Simulation summary

LaNbS4 (lanthanum niobium sulfide) (space group No. 88)
functional: PBEsol
remark: without LO-TO splitting
maximum zone-center phonon frequency (no LO-TO splitting): 416 cm^-1

CaZnAsI (space group No. 166)
functional: r2SCAN+D3(BJ)
V/N: 27.1 Å^3/atom